Computed values

Ti$_{6}$Ni$_{2}$N (C2/m, no. 12) | DFT-PBEsol | minimum optical phonon frequency ω$_{min}$ at the Γ point (imaginary modes negative) 110.5 1/cm
W2Ag2CuAl3 (P4mm), V substituting for W (next to 4 Ag, 4 Al and 4 Cu), 1 in 8 | GAM | DOS near E$_{F}$ (about ±0.4 eV) 0.619 states/eV per atom | spin polarization near the Fermi level 1.54 % | M$_{tot}$ per cell 2.578 μB | maximum local spin moment 2.245 μB
MgCd2STe2 (Cm) | DFT-PBEsol (remark: without LO-TO splitting) | highest-frequency Γ mode without LO–TO splitting 334 1/cm
Mg2Cd3S3Se2 (Imm2) | DFT-HSE06 | a-axis lattice constant 4.182 Å | lattice constant b 4.189 Å | lattice constant c 29.30 Å | ρ$_{calc}$ 4.140 g cm⁻³ | average nearest-neighbor distance ⟨d$_{NN}$⟩ 2.531 Å | minimum interatomic distance 2.468 Å
Ag$_{2}$HgSiSe$_{3}$Te (Cm, no. 8) | DFT-HSE06 | a-axis lattice constant 8.505 Å | lattice constant b 8.375 Å | lattice constant c 7.421 Å | ρ$_{calc}$ 6.138 g cm⁻³ | average nearest-neighbor distance ⟨d$_{NN}$⟩ 2.462 Å | interaxial angle β in the conventional cell 124.1 deg
Ba$_{2}$SrSn$_{2}$Sb$_{4}$ (C2/m, no. 12) | DFT (LDA) (remark: doubtful: it includes the strain energy of another functional's geometry) | E$_{f}$ -0.7 eV per atom
MgLaCu$_{2}$Al (I$\bar{4}$m2, no. 119) | DFT-PBEsol | calculated energy gap 0.0 eV
Ta$_{14}$AuS$_{2}$ (R$\bar{3}$, no. 148), Te$_{S}$, 1-in-4 replacement | DFT (LDA) | DOS near E$_{F}$ (about ±0.4 eV) 0.704 states/eV per atom